crystal; symmetry; system; method; remark; result
α-quartz SiO₂; P3₂21; defect pair of an arsenic-on-silicon substitution and a boron-on-silicon substitution, spin-1/2 center with charge +1 and roughly C1 symmetry; r2SCAN on HSE06 geometries; HSE06, which gave the structure, may spread the hole too far; "spin population summed over all As atoms 0.00 electrons; spin population summed over all B atoms -0.02 electrons; spin population summed over all O atoms 1.03 electrons; spin population summed over all Si atoms -0.01 electrons"
GaAs; -; gallium-on-arsenic antisite defect, charge state -1, total spin 1/2, approximate point group C3v; DFT-HSE06; -; "spin population summed over all As atoms 0.38 electrons; spin population summed over all Ga atoms 0.62 electrons"